Simulation summary

TaN (Fm-3m, cubic), freestanding [100]-oriented nanowire, 0.43 nm in diameter,, 6 atoms per repeat, as Ta3N3, 300 K, current along the wire by PBEsol on rescaled r2SCAN geometries (remark: not checked against measurements) => ballistic conductance at -0.2 eV relative to the Fermi level 2.98 G₀, ballistic conductance at -0.1 eV relative to the Fermi level 2.98 G₀, ballistic conductance at +0.1 eV relative to the Fermi level 2.02 G₀, ballistic conductance at +0.2 eV relative to the Fermi level 2.00 G₀
amorphous indium gallium oxide with an atomic In:Ga ratio of 1:1, O atom (bonded to 1 In and 2 Ga; 3.18 Å from the defect) at an O vacancy (charge 0; the missing O was bonded to 3 Ga; nearest metals Ga at 1.5 Å, Ga at 1.6 Å, Ga at 2.4 Å, In at 3.4 Å and Ga at 3.4 Å) by HSE06 on r2SCAN geometries (remark: such values missed their lab check; a learned potential made the glass) => C_Q(¹⁷O) 4.23 MHz
gaseous HfOBr, name: bromooxohafnium by binary-encounter-Bethe (BEB) theory on G0W0 levels//ωB97X-D3(BJ) (remark: not checked against measurements) => maximum of the total ionization cross section σ_ion(E) for electron collisions 10.9 Å², electron energy at which the ionization cross section peaks 66 eV
hydroxylated m-HfO2(-111) (2.3 terminal OH and 2.3 μ-OH per nm²), band of the O-H stretch of hydrogen-bonded OH bonded to two Hf (2 modes per cell) at the reacting site before the step O-H* + SiH3(NSi2H6) → O-SiH3* + disilazane, 1.3 nm² cell by rev-vdW-DF2 => average interatomic distance in the bonds that stretch 1.012 angstrom